compound	space group	case	functional	remark	result
GaIn$_{7}$As$_{4}$Sb$_{4}$	Pm	substitutional Si on the As site (Si$_{\mathrm{As}}$) (site 1 of 4), 1 out of 8	r2SCAN	-	ΔE$_{sub}$ 1.3 eV
La$_{2}$AuGe (lanthanum gold germanide)	P4/mmm	neutral La on the Au site (La$_{\mathrm{Au}}$), supercell size: 32 atoms, reference: pure elements	BLYP	doubtful: it includes the strain energy of another functional's geometry	defect formation energy 3.2 eV
intermetallic CoCu$_{3}$Al$_{5}$	I$\bar{4}$m2	(100) surface, slab thickness = 4.0 Å	HSE06	doubtful	work function 4.5 eV
ordered Sr$_{0.5}$Ca$_{2.5}$Mg$_{2}$	P4/mmm	substitutional Hf on the Ca site (Hf$_{\mathrm{Ca}}$) (site 2 of 3), 1 out of 20	HISS	-	density of electronic states g(E) within roughly 0.4 eV on either side of the Fermi level 0.728 states/eV per atom